Calculations on BaCuTeO6 [P312] with LDA+U yield a density of states within about 0.2 eV of the Fermi level of 0.564 states/eV per atom. Calculations on NiAl4 [I4/m] (-2.4% biaxial strain in the (001) plane) with DFT (r2SCAN) yield a density of states within about 0.2 eV of the Fermi level of 0.405 states/eV per atom, an energy relative to the unstrained cell of 11.57 meV/atom and a mean in-plane stress, positive in tension of -5.668 GPa. Calculations on Mn2Ag [I4/mmm] with DFT-PBEsol (remark: not the ground state) yield a density of states within about 0.2 eV of the Fermi level of 0.843 states/eV per atom, a mean Fermi velocity of 2.937 10⁵ m/s, a spin polarisation near the Fermi level of 35.19 % and a largest spin moment on one atom of 3.157 μB. Calculations on TiWSe4 [P2/m] (keeping the HfWSe4 lattice) with revTPSS yield a density of states within about 0.2 eV of the Fermi level of 0.657 states/eV per atom.